First-principles data

| Compound | Space group | System | Functional | Remark | Calculated gap between filled and empty levels [eV] |
|---|---|---|---|---|---|
| SiGe | C2/m | neutral Cu interstitial, under -1% of biaxial strain in the (11-20) plane ({110} on the underlying cubic axes), 36-atom cell | LDA | - | 0.000 |
| CaAgP | P6̄2m | V(P)⁰ center (next to 6 Ag and 3 Ca), 27 atoms per supercell | r²SCAN | - | 0.000 |
| InSbSTe₂ | R3m | - | LDA | - | 0.127 |
| Si2GeSn | P-4m2 | - | PBEsol | - | 0.122 |
| rhombohedral graphite (C) | R3̄m | - | non-SCC DFTB+LJ (tight binding) | - | 0.000 |
| Sn3Ge9Si4 | P3m1 | B substituting for Si (next to 1 Ge and 3 Sn), 25% B | LDA | - | 0.000 |
| W₃MoS₅Se₃ | Pm | Mo(Se)⁰ center (next to 1 Mo and 2 W), 24 atoms per supercell | r2SCAN+rVV10 | - | 0.121 |
| In₄Al₂As₃Sb₃ | P3m1 | - | WC | - | 0.000 |
| WMoS₂Te₂ | P6̄m2 | with -1.6% equibiaxial strain parallel to (0001) in the ordered crystal's frame | HSEsol | - | 0.000 |
| SnGeSeTe | Pmn2₁ | Bi(Sn) center, ε_biaxial = -3%, strain plane (010) in the ordered-cell basis, Bi doping level 12.5% | vdW-DF-cx | - | 0.000 |
| AlSc₄N₅ | R3̄m | Oᵢ⁰ center, 40 atoms per supercell | PBEsol | - | 0.043 |
| In2Ga2SSe3 | P3m1 | As substituting for Se (site 3 of 3), 8.33% As | PBE+D3(BJ) | - | 0.000 |
| PbSnS₂ | R3̄m | - | MS2 | - | 0.051 |
| stannite Cu₂HgGeS₄ | - | In(Hg) center, biaxial ε_∥ = +1.5% on (001), doping level 1/4 | r²SCAN | - | 0.000 |
| NiGa₂S₄ | - | V(Ni)⁰ center in a sheet, 28 atoms per supercell | PBE | - | 0.000 |
| InAlAsSb | P3m1 | V(In)⁰ center, 36 atoms per supercell | PBEsol | - | 0.000 |
| In₂PAs | P1 | Pb(In) center (site 2 of 6), on 1 of 12 sublattice sites | PBE | - | 0.000 |
| antifluorite Mg2Ge | Fm-3m | - | PBE | - | 0.117 |
| NiAs2 | P-1 | neutral Ni vacancy, 30-atom cell | PBE | - | 0.000 |
| matlockite PbFCl | - | Pbᵢ⁰ center, 24 atoms per supercell | PBE | doubtful | 0.717 |
| stannite Cu₂ZnGeTe₄ | - | - | PBEsol | - | 0.000 |
| Sn3GeTe4 | R3m | neutral Ge vacancy, 32-atom cell | PBE | - | 0.000 |
| In₄TeSe₂S | P3m1 | Sb(Se) center (site 2 of 2), on 1 of 8 sublattice sites | PBE+D3(BJ) | - | 0.000 |
| NbP | I4₁md | Sn(P) center, on 1 of 18 sublattice sites | r²SCAN | - | 0.000 |
| nevskite (BiSe) | P-3m1 | neutral Se vacancy (site 1 of 3), 36-atom cell | HSE06 | - | 0.103 |
| SiC | P3m1 | Siᵢ⁰ center, 40 atoms per supercell | vdW-DF-cx | - | 0.000 |
| GaAl5P4Sb2 | Cm | Mg substituting for Al (site 3 of 5), 20% Mg | rSCAN | - | 0.000 |
| HgZn4Te5 | Cm | neutral Hg-on-Zn antisite (site 1 of 4), 30-atom cell | vdW-DF | - | 0.445 |
| HfC | P6₃mc | - | optB88-vdW | - | 0.000 |
| InGaP₂ | R3m | Ge(P) center (next to 1 Ga and 3 In), 25% Ge doping | r2SCAN+D3(BJ) | - | 0.000 |
| LiH₂N | P4₂/ncm | Mn(Li) center, 25% Mn doping | PBE+D3(BJ) | doubtful: the moment doesn't fit the electron count, so bands are partly filled on this k-mesh | 0.000 |
| ScInGaN₃ | P3m1 | Gaᵢ⁰ center, 24 atoms per supercell | LDA | - | 0.000 |